TiZn2Sn (P4/mmm), (111) surface by r2SCAN => E_vac − EF 4.4 eV
CsSb2Zn2 (#139), (105) face by r2SCAN => E_vac − EF 3.5 eV
C4MoSc2V (#166), (01-12) face by r2SCAN => E_vac − EF 2.9 eV
LaSbSi (#63), (150) face by r2SCAN => E_vac − EF 3.7 eV
N12Sc7Ti4 (#2), (1-10) face by r2SCAN => E_vac − EF 3.5 eV
ZrNb9 (P4/m), (312) surface by r2SCAN => E_vac − EF 3.7 eV
Li5Ga2Al2 (P-3m1), (01-13) surface by PBEsol => E_vac − EF 4.0 eV
BSc3Sn (#221), (110) face by PBEsol => E_vac − EF 2.6 eV
Ba2O6PbSb (#148), (10-11) face by r2SCAN => E_vac − EF 3.5 eV
N2NbZr (#194), (10-11) face by r2SCAN => E_vac − EF 2.9 eV
WMo (Cmmm), (112) surface by r2SCAN => E_vac − EF 4.4 eV
MgPd5Te2 (#139), (001) face by PBEsol => E_vac − EF 4.5 eV
BSc2SeSi (#187), (0001) face by r2SCAN => E_vac − EF 5.1 eV
AlHfZn2 (#123), (211) face by PBEsol => E_vac − EF 4.0 eV
Zr2Mo2C3 (C2/m), (101) surface by r2SCAN => E_vac − EF 3.7 eV
Fe4Ni3 (P-1), (221) surface by r2SCAN => E_vac − EF 4.9 eV
CoPt3 (Pm-3m), (111) surface by r2SCAN => E_vac − EF 5.3 eV
Al2IrRe2 (#139), (001) face by r2SCAN => E_vac − EF 4.2 eV
Ir6Zn2B (Fm-3m), (110) surface by r2SCAN => E_vac − EF 5.0 eV
Ag2Hg (Immm), (100) surface by r2SCAN+rVV10 => E_vac − EF 4.3 eV
Mo5Re4Ti2W3 (#123), (112) face by PBEsol => E_vac − EF 4.5 eV
CaMg2Rh (#62), (101) face by r2SCAN => E_vac − EF 2.5 eV
anti-CdI2-type tantalum hemicarbide, (0001) face by r2SCAN => E_vac − EF 5.0 eV
HMgPt (#123), (211) face by r2SCAN => E_vac − EF 4.0 eV
Sb2SrZn2 (#139), (105) face by r2SCAN+rVV10 => E_vac − EF 3.5 eV
Heusler Co2FeSn (#225), (311) face by r2SCAN => E_vac − EF 4.2 eV
Ga3MnNi4 (#166), (01-18) face by r2SCAN => E_vac − EF 4.8 eV
OsIrAl2 (Fm-3m), (311) surface by r2SCAN => E_vac − EF 4.6 eV
Pb2Pd3Sb (#194), (11-20) face by r2SCAN => E_vac − EF 4.4 eV
PdTe (R3m), (11-20) surface by r2SCAN => E_vac − EF 4.9 eV
Ba4MgSb3O12 (Im-3m), (210) surface by r2SCAN => E_vac − EF 3.4 eV
AlAs2K6 (#72), (130) face by r2SCAN => E_vac − EF 2.5 eV